DFT results

Formula & Symmetry & System & Theory & Result \\
\hline
K$_{3}$VO$_{8}$ & I$\bar{4}$2m & - & r2SCAN & volume 14 Å³ per atom \\
CaNiZnSi$_{2}$ & I$\bar{4}$m2 & - & PBEsol & lowest optical phonon at the zone centre (negative if imaginary) 110.8 cm⁻¹ \\
LaRuBN & P4/nmm & - & PBEsol & energy of formation -1.0 eV per atom \\
Nb$_{8}$Ag & I4/mmm & - & r2SCAN+SOC & density of states within about 0.2 eV of the Fermi level 0.932 states/eV per atom \\
eta-Ti$_{3}$N$_{2}$ & - & at 4.5 GPa & rMS-RPBEl & volume 11 Å³ per atom \\
Al$_{4}$P$_{2}$AsSb & Pmm2 & - & GFN1-xTB (tight binding) & volume 22 Å³ per atom \\
Hf8Rh2AgAu & I4/mmm & -2% biaxial strain in the (110) plane & PET-MAD-S 1.6 (machine-learned potential) & lowest optical phonon at the zone centre (negative if imaginary) 45.42 cm⁻¹ \\
PtPd$_{2}$Ga & P4/mmm & - & HSE06 & elastic constant C13 173.0 GPa; elastic constant C33 246.0 GPa; elastic constant C44 80.85 GPa; Poisson's ratio (Hill average) 0.371; longitudinal speed of sound in a polycrystal 4.439 km/s; transverse speed of sound in a polycrystal 2.012 km/s \\